DFT results

- Pt_Mo in Mo(111) (site depth 5.2 Å): RPBE on rescaled rev-vdW-DF2 geometries (remark: the same calculation in rev-vdW-DF2 missed its lab check on pure metals) substitutional energy of Pt at the Mo site (μ_Pt and μ_Mo from the pure solids) 0.52 eV
- Al_Ni in NiSi2(111) (Si-terminated, site depth 0.7 Å): rev-vdW-DF2 (remark: this method missed its lab check on pure metals) formation energy of substitutional Al on the Ni site, referenced to solid Al and ferromagnetic solid Ni 1.82 eV
- one tungsten atom incorporated in delta-phase Ni2Si at the silicon lattice site 0.6 Å below the (100) surface terminated by nickel, b < a < c setting: rev-vdW-DF2 (remark: this method missed its lab check on pure metals; the clean slab may be magnetic) substitutional energy of W at the Si site (μ_W and μ_Si from the pure solids) 2.58 eV
- Sn in place of one W atom 1.5 Å below the W(100) surface: r2SCAN+rVV10 on rescaled rev-vdW-DF2 geometries (remark: the same calculation in rev-vdW-DF2 missed its lab check on pure metals) Sn-for-W substitution energy vs. α-Sn(s) and W(s) 1.42 eV, impurity segregation energy, E(this site) − E(same site type 4.6 Å deep) -0.70 eV